Simulation summary

Within GGA-PBEsol, TiNbCo<sub>2</sub>NiAl (No. 12) is found to have a density of electronic states g(E) within roughly 0.4 eV on either side of the Fermi level of 0.927 states/eV per atom and a highest Gamma-point phonon wavenumber of the calculated cell of 390.1 1/cm.

Au<sub>2</sub>Ca<sub>2</sub>BiSb (No. 115) was studied in HSE, where its density of electronic states g(E) within roughly 0.4 eV on either side of the Fermi level equals 0.052 states/eV per atom, its highest Gamma-point phonon wavenumber of the calculated cell equals 197.2 1/cm and its AuCaBi–AuCaSb mixing energy (F-43m endmembers as reference) equals 2.529 meV atom⁻¹.

Sc<sub>2</sub>C (No. 227) was studied in optB88-vdW, where its density of electronic states g(E) within roughly 0.4 eV on either side of the Fermi level equals 0.776 states/eV per atom.

TaV<sub>3</sub>Ga<sub>4</sub> (No. 8) was studied in r²SCAN, where its density of electronic states g(E) within roughly 0.4 eV on either side of the Fermi level equals 0.510 states/eV per atom.

Within BLYP, Sr<sub>2</sub>AgAuPSb (No. 8) (remark: doubtful) is found to have a density of electronic states g(E) within roughly 0.4 eV on either side of the Fermi level of 0.160 states/eV per atom.

FeBe3 (P4/mmm) (+1.6% uniaxial strain along [110]) was studied in r²SCAN (remark: not the ground state), where its density of electronic states g(E) within roughly 0.4 eV on either side of the Fermi level equals 0.336 states/eV per atom, its highest Gamma-point phonon wavenumber of the calculated cell equals 613.9 1/cm, its largest single-site spin moment (m<sub>max</sub>) equals 1.722 μ_B, its strain energy E<sub>s</sub> equals 1.572 meV atom⁻¹ and its applied uniaxial stress (σ > 0 for tension) equals 3.658 GPa.

Within GGA-PBEsol, D022 TiAl<sub>3</sub> is found to have a density of electronic states g(E) within roughly 0.4 eV on either side of the Fermi level of 0.458 states/eV per atom and a highest Gamma-point phonon wavenumber of the calculated cell of 355.6 1/cm.

Within HSE, ScRhCoCd (No. 44) is found to have a density of electronic states g(E) within roughly 0.4 eV on either side of the Fermi level of 0.547 states/eV per atom, a near-E<sub>F</sub> spin polarization of -24.82 % and a largest single-site spin moment (m<sub>max</sub>) of 1.869 μ_B.

Sc<sub>4</sub>PAsBiSb (No. 10) was studied in HSE, where its density of electronic states g(E) within roughly 0.4 eV on either side of the Fermi level equals 0.148 states/eV per atom, its polycrystalline shear modulus in the Voigt-Reuss-Hill approximation equals 48.25 GPa, its VRH Young's modulus equals 120.9 GPa, its highest Gamma-point phonon wavenumber of the calculated cell equals 285.6 1/cm, its Sc<sub>4</sub>PAsSb<sub>2</sub>–Sc<sub>4</sub>PAsBi<sub>2</sub> mixing energy (P2/m endmembers as reference) equals -1.561 meV atom⁻¹ and its Poisson's ratio (Voigt–Reuss–Hill average) equals 0.253.

Within GGA-PBEsol, Nb<sub>4</sub>Au (No. 69) is found to have a density of electronic states g(E) within roughly 0.4 eV on either side of the Fermi level of 0.905 states/eV per atom and a highest Gamma-point phonon wavenumber of the calculated cell of 240.1 1/cm.

Within r²SCAN, Ca<sub>2</sub>N<sub>2</sub>Se (No. 15) is found to have a density of electronic states g(E) within roughly 0.4 eV on either side of the Fermi level of 0.540 states/eV per atom and a highest Gamma-point phonon wavenumber of the calculated cell of 1575 1/cm.

Within optB88-vdW, HfTi<sub>5</sub>Mo<sub>2</sub>Ga<sub>4</sub> (No. 12) (+1.6% biaxial strain parallel to (001)) is found to have a density of electronic states g(E) within roughly 0.4 eV on either side of the Fermi level of 0.651 states/eV per atom.